Calculated properties

C_Si at the (131) twin boundary in C54 TiSi2, substituting on the most open Si site, one solute atom per 0.73 nm², with a the shortest axis and c the longest
functional: r2SCAN
remark: not checked against measurements; the solute relaxes over 1 Å off that site
segregation energy from a substitutional site in bulk TiSi2 (negative if bound): -0.36 eV